Computed values

r²SCAN gives an O atom (bonded to 2 In and 1 Ga; 2.74 Å from the defect) at an O vacancy (charge +2; the missing O was bonded to 2 In and 1 Ga; nearest metals In at 2.3 Å, Ga at 2.3 Å, In at 2.4 Å, Ga at 3.2 Å and In at 3.4 Å) in amorphous In-Ga-O with In:Ga = 3:1 (remark: such values missed their lab check; a learned potential made the glass; includes a lasting rearrangement of the glass) a ¹⁷O quadrupole coupling C_Q (eQV_zz/h) of 5.92 MHz and an asymmetry η_Q of the quadrupole coupling tensor of 0.37. HSE06 on r2SCAN geometries predicts that an O atom (bonded to 4 Zn; 2.97 Å from the defect) at an O vacancy (charge +2; the missing O was bonded to 1 Ga and 2 Zn; nearest metals Ga at 1.8 Å, Zn at 2.1 Å, Zn at 2.5 Å, Zn at 3.2 Å and Zn at 3.6 Å) in amorphous Ga-Zn-O with Ga:Zn = 1:5 (remark: such values missed their lab check; a learned potential made the glass) has a ¹⁷O quadrupole coupling C_Q (eQV_zz/h) of 3.79 MHz.